bare W(110), (cyclopentadienyl)tris(dimethylamido)hafnium adsorbed on a full inhibitor layer of aniline (bound by aniline → C6H6N* + ½ H2; 2.7 per nm²), 1.48 nm² cell by r²SCAN+rVV10 => shortest distance from the molecule's H to an inhibitor's H 2.05 Å, height of the precursor's Hf above the undisturbed layer's top heavy atom 1.7 Å, net Bader charge of the adsorbed molecule -0.01 e
a-HfO₂ slab with 6.7 surface OH per nm², reaction O-[C4H12NSi]* + Hf(NO3)4 → O-Hf(NO3)3* + [C4H12NSi]NO3 at a full inhibitor layer of bis(dimethylamino)dimethylsilane (bound by SiMe2(NMe2)2 + H* → SiC4H12N* + C2H7N; 1.7 per nm²), 1.19 nm² cell by rev-vdW-DF2//r²SCAN+rVV10 (remark: not checked against measurements; one patch of a glass that a learned potential made) => reaction energy (from the separated reactants to the adsorbed products) -0.06 eV, reaction energy (from the separated reactants to the separated products) 0.09 eV
clean (100) surface of TiN, reaction [C4H7O2]* + MoO2Cl2 → Cl* + [C4H7O2]MoO2Cl* at a full inhibitor layer of butanoic acid (bound by nPrCOOH → C4H7O2* + ½ H2; 5.6 per nm²), less one molecule per cell,, 1.78 nm² cell, gas at 10 Pa by transition-state theory on rev-vdW-DF2//r²SCAN+rVV10 (remark: not checked against measurements; from a constrained structure, not a true saddle; no saddle was found; the adsorbed precursor is ionized, so this holds only at about one per cell; with estimated vibrations) => log10 of the forward rate per site in s⁻¹, ignoring the reverse reaction (400 °C) 1.6
methylated amorphous SiO₂ with 2.8 Si-CH₃/nm² and 1.4 OH/nm² (model of SiOCH), reaction O-H* + Ir(MeCp)(chd) → O-Ir(MeCp)(chd·H)* (Ir(MeCp)(chd) = (1,3-cyclohexadiene)(methylcyclopentadienyl)iridium), 1.45 nm² cell, gas at 10 Pa by transition-state theory on optB88-vdW//r²SCAN+rVV10 (remark: r2SCAN+rVV10 missed its lab check on sticking probabilities; one patch of a glass that a learned potential made; the slab may have a lower form) => Arrhenius activation energy of the reaction from the adsorbed state (250 °C) 1.23 eV, log10 of the rate constant of the reaction from the adsorbed state in s⁻¹ (250 °C) -0.5, log10 of the reverse rate constant in s⁻¹ (250 °C) 2.8, log10 of the forward rate per site in s⁻¹, ignoring the reverse reaction (250 °C) -5.9